Simulation summary

formula  symmetry  system  functional  result
hexagonal WSSe  #187  P-6m2 order with 35% unlike pairs  GFN1-xTB (tight binding)  average volume per atom 17.8 Å³/atom
HfPtS4  P2/m  -  HSE  computed minimum vertical band gap 1.770 eV
Ge6SSe3Te2  Cm  -  RPBE  average volume per atom 26.4 Å³/atom
orthorhombic Sn5SSe2Te2  #44  -  PET-MAD-S 1.6 (machine-learned potential)  formation enthalpy -0.34 eV per atom